| Crystal | Symmetry | Case | Theory | Remark | net magnetization [μ_B/atom] | measured |
|---|---|---|---|---|---|---|
| HfCo3Zn2 | P4/mmm | - | LDA | - | 0.00 | - |
| Mn₂Cd₂SSe₃ | R3m | - | PBEsol | not the ground state | 1.18 | - |
| Ba₂V₂Se₂OF₂ | I4/mmm | +0.75% uniaxial strain along [100] | HSE06 | not the ground state | 0.67 | - |
| TiCoIrAl | Pmmm | on the lattice of TiCoNiAl | r2SCAN | - | 0.24 | - |
| MoRuIrO₆ | P3m1 | +0.5% biaxial strain in the (0001) plane | HSE06 | - | 0.21 | - |
| Sr2Li2CoO2S2 | I4/mmm | +1.5% uniaxial strain along [001] | r2SCAN+SOC | - | 0.25 | - |
| Cs₂SrMnI₂Br₄ | I4/mmm | - | LDA+U | - | 0.50 | - |
| CsRb₂MnO₄ | I-4 | - | PBEsol+SOC | - | 0.25 | - |
| CuAgCoBr4 | I-4 | -1.5% uniaxial strain along [110] | LDA+U | - | 0.43 | - |
| FrOsF₆ | R-3m | -1% biaxial strain in the (10-10) plane | r2SCAN | - | 0.38 | - |
| Co₅Al₄Si | P4/mmm | - | LDA | - | 0.10 | - |
| EuAgSeF | P4/nmm | +2% uniaxial strain along [110] | SOGGA | - | 1.74 | - |
| Co₄NiAu | P4/mmm | - | LDA | - | 1.17 | - |
| TiNb₂CN₂ | P3m1 | - | AM05 | - | 0.04 | - |
| Mn₃HgTe₄ | R3m | - | r2SCAN | not the ground state | 1.88 | - |
| Ag₂CoSiO₄ | I-42m | - | PBEsol | - | 0.39 | - |
| BaRuPb₂O₆ | R-3 | on the lattice of CaRuPb2O6 | BLYP | - | 0.15 | - |
| K2MnCl4Br2 | I4/mmm | +2.4% biaxial strain in the (001) plane | DD-r2SCANH | - | 0.33 | - |
| Fe3Si | Fm-3m | -1.6% uniaxial strain along [001] | r2SCAN | - | 1.66 | unstrained Fe3Si (D0_3 (AlFe3 type), Fm-3m): saturation moment per atom 1.21 μB (6.5 K) |
| CoPdNi4 | P2/m | - | PBEsol | doubtful: it relaxed to a cell whose proportions differ from the given one's by over 8% | 0.80 | - |
| cobalt monoboride | P6₃/mmc | on the lattice of IrB | r2SCAN+rVV10 | - | 0.00 | - |
| Hf₂Mn₂Al₃ | P6/mmm | - | LDA | not the ground state | 0.48 | - |
| CsCl-type MnPd | - | - | HSE03 | not the ground state | 2.42 | - |
| Fe₂Ni | Cmmm | - | vdW-DF2 | - | 1.89 | - |
| PrRhSi | P4/nmm | - | PBEsol | - | 0.76 | - |
| VPt | Pm-3m | - | HSE06 | - | 1.46 | - |
| Mn₂SiMoC₄ | P3m1 | - | PBEsol | - | 0.47 | - |
| CrTiSi₃C₅ | P3m1 | -0.5% biaxial strain in the (0001) plane | PBEsol | - | 0.20 | - |
| Mn₂GaSi | Cmmm | - | PBEsol | - | 0.97 | - |
| GdSnO | P4/nmm | - | HSE06 | - | 2.32 | - |
| Mn₃Al | Fm-3m | - | r2SCAN+rVV10 | not the ground state | 2.65 | - |
| YTiAg₄ | Cmmm | on the lattice of YScAg4 | r2SCAN | - | 0.21 | - |